Simulation summary

Task: estimate the BLYP result for the (110) tetragonal In$_2$La$_3$Zn surface in P4/mmm (5.3 Å film) (remark: doubtful: it includes the strain energy of another functional's geometry).
Answer: surface formation energy 0.63 J m⁻²

Task: estimate the HISS result for the (001) surface of Al5Se8 in F-43m (10.4 Å film) (remark: doubtful: it includes the strain energy of another functional's geometry).
Answer: surface formation energy 0.06 J m⁻²

Q: What does optB88-vdW give for the (101) tetragonal Ge$_2$Hf$_3$ surface in P4/mbm (4.9 Å film) (remark: doubtful: it includes the strain energy of another functional's geometry)?
A: The surface formation energy is 2.12 J m⁻².

Q: What does r²SCAN give for the (110) surface of V2CrMn in Fm-3m (6.1 Å film)?
A: The surface formation energy is 3.47 J m⁻².

Q: What does r²SCAN give for the (110) surface of Hf2ZrNi in P4/mmm (8.9 Å film)?
A: The surface formation energy is 1.72 J m⁻².

Q: What does LDA give for the (100) orthorhombic CTi$_2$ surface in Pnma (19.8 Å film) (remark: doubtful: it includes the strain energy of another functional's geometry)?
A: The surface formation energy is 3.12 J m⁻².

Task: estimate the vdW-DF3-opt2 result for the (10$\bar{1}$0) hexagonal Al$_3$RhSn$_2$Y$_3$ surface in P$\bar{6}$2m (12.4 Å film) (remark: doubtful: it includes the strain energy of another functional's geometry).
Answer: surface formation energy 1.22 J m⁻²

Task: estimate the PBEsol result for the (11$\bar{2}$0) hexagonal Cr$_2$MoN$_4$V surface in P$\bar{6}$m2 (6.9 Å film) (remark: doubtful).
Answer: surface formation energy 2.80 J m⁻²

Q: What does PBEsol give for the (110) tetragonal AlN surface in P4$_2$/mnm (13.1 Å film)?
A: The surface formation energy is 2.47 J m⁻².

Task: estimate the r2SCAN+rVV10 result for the (010) surface of PbTiO3 in C2/m (5.7 Å film).
Answer: surface formation energy 0.87 J m⁻²

Task: estimate the PBEsol result for the (010) monoclinic Ag$_2$GeHgSeTe$_3$ surface in Cm (13.3 Å film).
Answer: surface formation energy 0.36 J m⁻²

Task: estimate the HISS result for the (110) surface of TaMo2 in P4/mmm (4.5 Å film) (remark: doubtful: it includes the strain energy of another functional's geometry).
Answer: surface formation energy 3.35 J m⁻²

Task: estimate the MEAM (force field) result for the (110) surface of CoPt2 in I4/mmm (3.8 Å film).
Answer: surface formation energy 2.29 J m⁻²

Task: estimate the PET-OMAD-S (machine-learned potential) result for the (110) tetragonal Pt$_8$Ru surface in I4/mmm (11.7 Å film).
Answer: surface formation energy 1.97 J m⁻²

Task: estimate the PBEsol result for the (11-20) surface of Pd2Ni2AgIn5 in P3m1 (8.8 Å film).
Answer: surface formation energy 1.07 J m⁻²

Q: What does r2SCAN+SOC give for the (100) orthorhombic CdSTe$_2$Zn$_2$ surface in Imm2 (12.6 Å film) (remark: doubtful: it includes the strain energy of another functional's geometry)?
A: The surface formation energy is 0.26 J m⁻².

Task: estimate the r2SCAN+rVV10 result for the (110) tetragonal Co$_2$GaNb$_2$Sb surface in I$\bar{4}$2d (6.1 Å film).
Answer: surface formation energy 2.56 J m⁻²

Q: What does r2SCAN+rVV10 give for the (10$\bar{1}$0) trigonal CaSn$_2$Te$_3$ surface in P$\bar{3}$m1 (11.6 Å film)?
A: The surface formation energy is 0.54 J m⁻².

Task: estimate the r2SCAN+D3(BJ) result for the (110) tetragonal Ca$_4$Sr$_3$Zn surface in P4/mmm (13.7 Å film) (remark: doubtful: it includes the strain energy of another functional's geometry).
Answer: surface formation energy 0.49 J m⁻²

Task: estimate the PBEsol+D3(BJ) result for the (100) surface of B3N2As in I-4m2 (7.1 Å film) (remark: doubtful: it includes the strain energy of another functional's geometry).
Answer: surface formation energy 1.15 J m⁻²

Task: estimate the HSE06 result for the (110) cubic AuCaLaZn surface in F$\bar{4}$3m (7.7 Å film) (remark: doubtful: it includes the strain energy of another functional's geometry).
Answer: surface formation energy 0.80 J m⁻²

Q: What does optPBE-vdW give for the (10$\bar{1}$0) hexagonal Ag$_3$ScZn$_2$ surface in P6$_3$/mmc (11.6 Å film) (remark: doubtful: it includes the strain energy of another functional's geometry)?
A: The surface formation energy is 1.08 J m⁻².

Task: estimate the r²SCAN result for the (110) surface of Rh4Pt5Zn in P4/mmm (5.8 Å film).
Answer: surface formation energy 2.21 J m⁻²

Q: What does r²SCAN give for the (11$\bar{2}$0) hexagonal AuHf$_4$N$_2$Zn surface in P$\bar{6}$m2 (6.4 Å film)?
A: The surface formation energy is 1.91 J m⁻².

Task: estimate the r2SCAN+SOC result for the (010) surface of Ag2GeTe3 in Imm2 (13.1 Å film) (remark: doubtful: it includes the strain energy of another functional's geometry).
Answer: surface formation energy 0.21 J m⁻²

Q: What does PBEsol give for the (001) surface of RuNbO4 in P-421m (11.5 Å film)?
A: The surface formation energy is 1.93 J m⁻².

Q: What does r²SCAN give for the (010) orthorhombic AsBiS$_3$ surface in Pnma (5.7 Å film) (remark: doubtful: it includes the strain energy of another functional's geometry)?
A: The surface formation energy is 0.30 J m⁻².

Task: estimate the HSE06 result for the (100) monoclinic FeGa$_2$Y$_8$ surface in C2/m (8.5 Å film) (remark: doubtful: it includes the strain energy of another functional's geometry).
Answer: surface formation energy 1.15 J m⁻²

Q: What does MS-B86bl give for the (0001) surface of VIr3 in P63/mmc (8.6 Å film) (remark: doubtful: it includes the strain energy of another functional's geometry)?
A: The surface formation energy is 2.90 J m⁻².

Q: What does PET-OMat-S (machine-learned potential) give for the (101) tetragonal GaNi$_2$Sc$_3$ surface in P4/mmm (12.0 Å film)?
A: The surface formation energy is 1.51 J m⁻².

Task: estimate the r²SCAN result for the (100) orthorhombic AlV$_5$ surface in Cmmm (4.3 Å film).
Answer: surface formation energy 2.51 J m⁻²

Q: What does PET-OMat-S (machine-learned potential) give for the (110) tetragonal Au$_2$RhZn$_3$ surface in P4/mmm (8.6 Å film)?
A: The surface formation energy is 0.99 J m⁻².